surface reaction C2H4* + O* ⟶ CH2CH* + OH* on the Ru(10-11) slab by RPBE//rev-vdW-DF2 -> E_a relative to separately adsorbed reactants 1.21 eV
a-InGaZnO (In:Ga:Zn = 5:1:3), Ga atom (bonded to 4 O; 3.37 Å from the defect) at an O vacancy (charge +2; the missing O was bonded to 1 Ga and 2 Zn; nearest metals Zn at 2.4 Å, Zn at 2.5 Å, Ga at 2.7 Å, In at 2.9 Å and Ga at 3.4 Å) by r2SCAN (remark: not checked against measurements; a learned potential made the glass; without the cell's charged background, about 0.2 eV higher per unit of positive charge; with the core hole its sign may differ) -> initial-state gallium 1s core-electron binding energy minus its mean value in the film without defects 0.49 eV, initial-state gallium 1s core-electron binding energy minus that of the same atom without the defect -0.10 eV
L10 TiGa (P4/mmm), r2SCAN structure by LAK -> average Fermi velocity 5.26 ×10⁵ m/s
clean NiAl(110), C atom (in C2H3O; bonded to O and C, and to Ni of the surface) of reacted acetic acid (split into C2H3O (on Al and Ni) and OH (on Al and Ni)), coverage 1.08 per nm² by r2SCAN on r2SCAN+rVV10 geometries (remark: other products may be lower) -> Bader effective charge of carbon in the ground state 0.54 e, final-state Bader charge of C, including the core-hole charge -0.36 e, Bader electrons gained by the adsorbate upon core-hole creation (overestimates the charge transfer) 1.17
polar Pca2₁ HfO2 with cation-site fractions of 12.5% Sc and 12.5% Nb, stress-free, one quasi-random Hf24Sc4Nb4O64 cell by r2SCAN (remark: not checked against measurements) -> bulk modulus (Voigt–Reuss–Hill average) 200 GPa, shear modulus (Voigt–Reuss–Hill average) 111 GPa
dissociative electron attachment to gas-phase MoO(OH) forming OH⁻ and MoO by r2SCAN-D4//ωB97X-D3(BJ) (remark: not checked against measurements) -> 0 K thermochemical limit for the reaction 3.27 eV
Al on pristine free-standing 1L h-BN (single atom) by rev-vdW-DF2 on r2SCAN+rVV10 geometries (remark: not checked against measurements) -> through-plane migration barrier across the sheet from the landing site 5.66 eV
process e⁻ + SnO(OH)2 → SnO(OH)⁻ + OH (DEA, gas phase) by ωB97M-V//ωB97X-D3(BJ) (remark: not checked against measurements) -> 0 K thermochemical limit for the reaction 0.12 eV